First-principles data

[r2SCAN] CuGe3Hf5 in P63/mcm: magnetic moment per atom = 0.0 μB per atom
[r2SCAN] Rb3Na2Lu5O10 in R-3m: magnetic moment per atom = 0.0 μB per atom
[r2SCANh] BaSrCaP2 in P21/m: magnetic moment per atom = 0.0 μB per atom
[r2SCAN+U] F6MoSr in Fm-3m: magnetic moment per atom = 0.0 μB per atom
[r2SCAN+rVV10] tin dibromide in Pnma: magnetic moment per atom = 0.0 μB per atom
[r2SCAN] CaMgTe2 in Pna21: magnetic moment per atom = 0.0 μB per atom
[r2SCAN] LiAl2SiBr11 in P1: magnetic moment per atom = 0.0 μB per atom
[r2SCAN+U] MnO8V2Zr in P2: magnetic moment per atom = 0.4 μB per atom
[r2SCAN+U+rVV10] CsNiBr3 in P63/mmc: magnetic moment per atom = 0.0 μB per atom
[PBE] cristobalite-type phosphoryl nitride in I212121: magnetic moment per atom = 0.0 μB per atom
[r2SCAN] LiNbN2 in Pc: magnetic moment per atom = 0.0 μB per atom
[r2SCAN+rVV10] Cs3F3Mo5S10 in C2: magnetic moment per atom = 0.0 μB per atom